monoclinic HfO₂(1̄11) hydroxylated to 2.3 terminal OH/nm² and 2.3 bridging OH/nm², reaction O-H* + O-Mg(C5H5)* → (O)2Mg* + CpH (later ligand exchange; following O-H* + MgCp2 → O-Mg(C5H5)* + CpH; the grafted Mg is bonded to two O and one OH of the surface), 1.31 nm² cell by r²SCAN+rVV10 (remark: charges from the smooth valence density) => Bader charge of the reacting Hf atom at the transition state 2.64 e, Bader charge of the reacting O atom at the transition state -1.27 e, Bader charge of the reacting H atom at the transition state 0.33 e, Bader charge of the reacting Mg atom at the transition state 1.67 e